Simulation summary

Al5Ag2Ti (Pmma)
functional: DFT-r2SCAN
bulk modulus: 109 GPa

Na3SF (Pm-3m)
functional: DFT-r2SCAN
bulk modulus: 41 GPa